Computed values

According to HSE06, Mg2SiGeAs4 [I-4] has a ΔEf of -0.38 eV/atom. According to GGA-PBEsol, BaNa2SiTe4 [I-42m, #121] (fixed Na2BaSiSe4 cell) (remark: without LO-TO splitting) has a highest-frequency Γ mode without LO–TO splitting of 387 cm^-1. According to LDA, ZnSn3O4 [Amm2, #38] (remark: doubtful: it includes the strain energy of another functional's geometry) has a ΔEf of -1.45 eV/atom. At the SevenNet-l3i5 (machine-learned potential) level, Ru3LuB [Pm-3m, #221] (remark: without LO-TO splitting) shows a highest-frequency Γ mode without LO–TO splitting of 593 cm^-1. At the WC level, MoWNb2 [P4/mmm, #123] shows a calculated band gap of 0.00 eV. At the MS2 level, Rh2AlSc [Fm-3m, #225] shows a cell volume per atom of 14.8 Å3/atom. According to r²SCAN, GaInNa2S4 [I-4, #82] has a cell parameter a of 6.400 angstrom, a lattice parameter c of 9.618 angstrom, a theoretical density of 3.024 g/cm³ and an average nearest-neighbor distance of 2.429 angstrom. At the GGA-PBEsol level, Al2CO [R-3m] (+1% biaxial strain in the (11-20) plane) shows a cell volume per atom of 10.1 Å3/atom. According to SCAN+rVV10, PoAlGaO4 [I-4m2, #119] has a cell volume per atom of 18.8 Å3/atom. At the r²SCAN level, wurtzite ZnSe [P63mc] (+1% uniaxial strain along [11-20]) shows an avg. transverse strain εT of -0.289 %. At the GGA-PBEsol level, Cu5CaSi [P4/mmm, #123] shows a density of states N(E) averaged over approximately EF ± 0.2 eV of 0.271 states/eV per atom. According to HSE06+D3(BJ), orpiment (As2S3) [P21/c, #14] has a calculated band gap of 2.80 eV. Experiment gives As2S3 (P21/c) a band gap of 2.5 eV (monoclinic). According to r²SCAN-L, AgNi7 [Fm-3m, #225] (fixed Pd7Ag cell) (remark: doubtful) has a density of states N(E) averaged over approximately EF ± 0.2 eV of 1.669 states/eV per atom. According to optB86b-vdW, GaCdPdBa [R3m, #160] has a cell volume per atom of 26.0 Å3/atom. According to r²SCAN+SOC, CdK2SiS3Te [Cm, #8] has a ΔEf of -0.98 eV/atom. According to PET-OMAD-S (machine-learned potential), Cu2MgCl4 [P-42m] has a cell volume per atom of 21.4 Å3/atom. At the GGA-PBEsol level, LaMoN3 [Pmc21] (remark: doubtful: it relaxed to a cell whose proportions differ from the given one's by over 8%) shows a ΔEf of -1.01 eV/atom. According to r²SCAN, Hf2Rh2AsP [P-4m2] (remark: doubtful) has a static relative permittivity of 20.3. At the vdW-DF3-opt2 level, Al3Cu2Ir [Cmmm, #65] shows a cell volume per atom of 13.2 Å3/atom. According to r²SCAN+rVV10, CaSiGeO5 [C2/c] has an electron effective mass m* of 0.46 mₑ. According to GGA-PBEsol, TiAgNa2F7 [Cm, #8] has a one-third of the trace of the high-frequency dielectric tensor of 2.657 and a static refractive index n(0) averaged over directions of 1.630. At the HSE06 level, ZrMgTeO6 [P312, #149] ((11-20) in-plane biaxial strain of +3%, no out-of-plane cell relaxation) shows a lowest zone-center optical phonon frequency (negative if imaginary) of 79.98 cm^-1. According to r²SCAN, Sn3RhIr2Mg3 [P-62m, #189] (fixed Mg3Ir2RhGa3 cell) has a phonon contribution to the basal-plane electrical resistivity at 300 K of 10.30 μΩ cm, a 300 K lattice-scattering resistivity along c of 24.58 μΩ cm, an electron-phonon coupling constant λ of 0.271 and an electronic mean free path at T = 300 K of 15.34 nm. According to HSE06, CoSnCl5F [P1] (at 2 GPa) has a cell parameter a of 5.910 angstrom, a b of 5.936 angstrom, a lattice parameter c of 6.326 angstrom, a theoretical density of 3.730 g/cm³, an average nearest-neighbor distance of 2.286 angstrom and a shortest Co nearest-neighbour distance of 2.089 angstrom.